cubic C1 Si1 (space group F-43m, no. 216), H_i at the 90° Si-core Shockley partial, Burgers vector 1/6⟨112⟩, line along ⟨110⟩, glide plane (111), core structure: glide set, with the double-period reconstruction, one defect per 12.3 Å of line
functional: HSE06 on r2SCAN geometries
remark: the same calculation in r2SCAN missed its lab check in Si
defect–dislocation binding energy for q = +1, positive for attraction: 1.37 eV
defect–dislocation binding energy for q = -1, positive for attraction: 0.75 eV

cubic Ge (space group Fd-3m, no. 227), Ge-site Se impurity at the 30-degree Shockley partial dislocation, Burgers vector 1/6⟨112⟩, line along ⟨110⟩, glide plane (111), core structure: glide set, with its core atoms paired along the line, one defect per 16.1 Å of line
functional: dielectric-dependent r2SCAN hybrid on r2SCAN geometries
remark: the same calculation in r2SCAN missed its lab check in Si; an electronic state is unsure
defect–dislocation binding energy at midgap E<sub>F</sub>, q = 0 at the core and q = +1 in the bulk, positive for attraction: 0.95 eV

cubic In1 P1 (space group F-43m, no. 216), Mn substituting for In at the P core of a 30° Shockley partial, Burgers vector 1/6⟨112⟩, line along ⟨110⟩, glide plane (111), core structure: glide set, with its core atoms paired along the line, one defect per 16.7 Å of line
functional: dielectric-dependent r2SCAN hybrid on r2SCAN geometries
remark: the same calculation in r2SCAN missed its lab check in Si; includes the potential of a charged line, which depends on the cell
defect–dislocation binding energy for q = -1, positive for attraction: 0.36 eV

cubic Si (space group Fd-3m, no. 227), Si-site Ru impurity at the 90-degree Shockley partial dislocation, Burgers vector 1/6⟨112⟩, line along ⟨110⟩, glide plane (111), core structure: glide set, with the double-period reconstruction, one defect per 15.4 Å of line
functional: dielectric-dependent r2SCAN hybrid on r2SCAN geometries
remark: the same calculation in r2SCAN missed its lab check
defect–dislocation binding energy at midgap E<sub>F</sub>, q = -1 at the core and q = 0 in the bulk, positive for attraction: 0.30 eV

AlN (space group P63mc), Ca on Al's site at the threading mixed (a+c) dislocation, Burgers vector 1/3⟨11-23⟩, line along [0001], glide plane (1-100), lowest core structure found, one defect per 10.0 Å of line
functional: HSE06 on r2SCAN geometries
remark: the same calculation in r2SCAN missed its lab check in Si; may not be converged with the cell's size
E<sub>b</sub> to the dislocation (E<sub>b</sub> > 0 attractive), E<sub>F</sub> − E<sub>VBM</sub> = 1.35 eV: 3.67 eV
E<sub>b</sub> to the dislocation (E<sub>b</sub> > 0 attractive), E<sub>F</sub> − E<sub>VBM</sub> = 4.15 eV: 2.90 eV

cubic As1 Ga1 (space group F-43m, no. 216), As-core undissociated 60° dislocation with B on the Ga site,, Burgers vector 1/2⟨110⟩, line along ⟨110⟩, glide plane (111), core structure: glide set, with a 5/7 ring and a single period, one defect per 16.0 Å of line
functional: dielectric-dependent r2SCAN hybrid on r2SCAN geometries
remark: the same calculation in r2SCAN missed its lab check in Si
defect–dislocation binding energy for q = 0, positive for attraction: 0.65 eV

cubic Ga1 P1 (space group F-43m, no. 216), Ni_Ga at the Ga core of the 90° Shockley partial dislocation, Burgers vector 1/6⟨112⟩, line along ⟨110⟩, glide plane (111), core structure: glide set, with the double-period reconstruction, one defect per 15.4 Å of line
functional: DFT-r2SCAN
remark: this method missed its lab check in Si
E<sub>b</sub> to the dislocation (E<sub>b</sub> > 0 attractive), E<sub>F</sub> − E<sub>VBM</sub> = 0.45 eV: 1.18 eV
E<sub>b</sub> to the dislocation (E<sub>b</sub> > 0 attractive), E<sub>F</sub> − E<sub>VBM</sub> = 1.27 eV: 0.17 eV

cubic Cd1 Te1 (space group F-43m, no. 216), Al on Cd's site at the Cd core of the Frank partial of interstitial type, (111) stacking fault bounded by a 1/3⟨111⟩ partial running along ⟨110⟩, minimum-energy core found, linear defect density 1 per 18.5 Å
functional: HSE06 on r2SCAN geometries
remark: the same calculation in r2SCAN missed its lab check in Si; includes the potential of a charged line, which depends on the cell
E<sub>b</sub> to the dislocation (E<sub>b</sub> > 0 attractive), E<sub>F</sub> − E<sub>VBM</sub> = 0.93 eV: 0.56 eV
E<sub>b</sub> to the dislocation (E<sub>b</sub> > 0 attractive), E<sub>F</sub> − E<sub>VBM</sub> = 1.49 eV: 0.56 eV

cubic Ga1 Sb1 (space group F-43m, no. 216), B_Ga at the Ga core of the 90° Shockley partial dislocation, Burgers vector 1/6⟨112⟩, line along ⟨110⟩, glide plane (111), core structure: glide set, with the double-period reconstruction, one defect per 17.3 Å of line
functional: HSE06 on r2SCAN geometries
remark: the same calculation in r2SCAN missed its lab check in Si; an electronic state is unsure
defect–dislocation binding energy for q = 0, positive for attraction: 0.46 eV

hexagonal Ga1 N1 (space group P6<sub>3</sub>mc, no. 186), Ni interstitial at a threading edge dislocation, Burgers vector 1/3⟨11-20⟩, line along [0001], glide plane (1-100), core structure: 8 ring, one defect per 10.4 Å of line
functional: HSE06 on r2SCAN geometries
remark: the same calculation in r2SCAN missed its lab check in Si; the clean core has a lower form, which was corrected for; the core shifts or is rebuilt, so it depends on the defects' spacing
defect–dislocation binding energy for q = +1, positive for attraction: 4.61 eV
defect–dislocation binding energy for q = 0, positive for attraction: 4.95 eV

cubic Al1 As1 (space group F-43m, no. 216), S_As at the As core of the 30° Shockley partial dislocation, Burgers vector 1/6⟨112⟩, line along ⟨110⟩, glide plane (111), core structure: glide set, with its core atoms paired along the line, one defect per 16.1 Å of line
functional: DFT-r2SCAN
remark: this method missed its lab check in Si; includes the potential of a charged line, which depends on the cell
defect–dislocation binding energy at midgap E<sub>F</sub>, q = -1 at the core and q = +1 in the bulk, positive for attraction: 1.24 eV
defect–dislocation binding energy for q = +1, positive for attraction: 0.09 eV

cubic Ta (space group Im-3m, no. 229), interstitial helium atom at a ⟨100⟩-type edge dislocation, b = ⟨100⟩, line direction ⟨011⟩, slip plane (011), defect spacing of 9.3 Å along the line
functional: RPBE on PBEsol geometries
remark: the same calculation in r2SCAN missed its lab check
E<sub>b</sub> to the dislocation, positive if attractive: 1.64 eV